Computed values

Within transition-state theory on optB88-vdW//r²SCAN+rVV10 (no better than guessing on published processes), the initial uptake of tetraisopropoxohafnium after the inhibitor acetic acid (100 Pa; a layer with a one-molecule gap in each cell wherever it stays) on bare W(110) vs. amorphous Si3N4, NH2 and NH densities 4.3 and 4.3 nm⁻² (under 10 Pa of precursor) (remark: r2SCAN+rVV10 missed its lab check on sticking probabilities; first steps on ideal surfaces, not a film's selectivity; one patch of a glass that a learned potential made; the limits are for a further step that takes 1 s or no time; the slab has a lower form; this approach missed its lab check on selectivity; uptake on W(110) is rough) is found to have a lower bound on the orders of magnitude by which uptake is faster on W(110) than on Si3N4 at 150 °C of -28.8 and an upper limit of log10 of the uptake rate on W(110) over that on Si3N4 at 150 °C of -24.7.